| Formula | System | Method | Remark | Base-10 logarithm of the per-site rate (s⁻¹, per free site) of barrier crossing from the gas at 1 Torr and 400 °C | Base-10 logarithm of the per-site rate (s⁻¹, per free site) of barrier crossing from the gas at 1 Torr and 550 °C | Base-10 logarithm of the per-site rate (s⁻¹, per free site) of barrier crossing from the gas at 1 Torr and 700 °C | log10 of the surface reaction rate constant in s⁻¹, starting from the adsorbed state, at 400 °C | log10 of the surface reaction rate constant in s⁻¹, starting from the adsorbed state, at 550 °C |
|---|---|---|---|---|---|---|---|---|
| bare (111)B face of GaAs reconstructed with 2×2 periodicity | reaction AsH3(g) → AsH2* + H* (dissociative adsorption) at two atoms of one trimer (bare As and bare As), cell cross-section 1.66 nm² parallel to the surface | transition-state theory on rev-vdW-DF2//r2SCAN+rVV10 | r2SCAN+rVV10 missed its lab check on barriers | -9.2 | -6.9 | -5.3 | -1.3 | 1.1 |